Simulation summary

Q: What does transition-state theory on r²SCAN+rVV10 give for the reaction O-H* + MoO2(acac)2 → O-MoO2(acac)* + Hacac (MoO2(acac)2 = bis(acetylacetonato)dioxomolybdenum) on TiN(111) capped by 1 ML O in the next-layer N positions, with one in three O bearing H (10 Pa gas pressure, 1.62 nm² cell) (remark: this method missed its lab check on sticking probabilities; a structure isn't fully relaxed; other bonds change too; the path was followed in a higher electronic state)?
A: The log10 of the backward rate constant (s⁻¹) at 250 °C is 1.2 and the log10 of the reactive sticking probability at 250 °C is -7.1.

Task: estimate the transition-state theory on r²SCAN+rVV10 result for the reaction O-[C4H12NSi]* + HfCp(OMe)3 → O-Hf(C5H5)(OMe)2* + [C4H12NSi]OMe (HfCp(OMe)3 = (cyclopentadienyl)trimethoxohafnium) at a full inhibitor layer of bis(dimethylamino)dimethylsilane (bound by SiMe2(NMe2)2 + H* → SiC4H12N* + C2H7N; 1.7 per nm²) on OH-terminated amorphous HfO$_2$ (6.7 OH nm⁻²) (10 Pa gas pressure, 1.19 nm² cell) (remark: not checked against measurements; a higher saddle may lie on the way; no saddle was found; one patch of a glass that a learned potential made; the products lie above the transition state; with estimated vibrations).
Answer: log10 of the reactive sticking probability at 250 °C -10.1

Task: estimate the r²SCAN+rVV10 result for the reaction [C8H17S]* + MoCl5 → Cl* + [C8H17S]MoCl4 at a full inhibitor layer of 1-octanethiol (bound by OctSH → C8H17S* + ½ H2; 6.1 per nm²) on bare W(110) (1.48 nm² cell) (remark: not checked against measurements; a higher saddle may lie on the way; the top may be a constrained point on the way into the layer).
Answer: energy of the transition state with respect to the separated reactants 1.47 eV

Task: estimate the optB88-vdW//r²SCAN+rVV10 result for the reaction O-H* + HfCp(NMe2)3 → O-Hf(C5H5)(NMe2)2* + HNMe2 (HfCp(NMe2)3 = (cyclopentadienyl)tris(dimethylamido)hafnium) at a full inhibitor layer of CF3COOH (bound by CF3COOH + OH* → C2O2F3* + H2O; 3.4 per nm²), less one molecule per cell, on OH-terminated amorphous SiO$_2$ (4.1 OH nm⁻²) (surface cell area 1.45 nm²) (remark: not checked against measurements; one patch of a glass that a learned potential made; the slab has a lower form).
Answer: energy of the transition state with respect to the separated reactants -1.13 eV, ΔE$_{TS}$ = E$_{TS}$(with inhibitor) − E$_{TS}$(without inhibitor), best site on each surface 0.77 eV, ΔE$_r$ for forming the adsorbed products from the non-interacting reactants -1.51 eV and reaction energy including product desorption, relative to the separated reactants -1.19 eV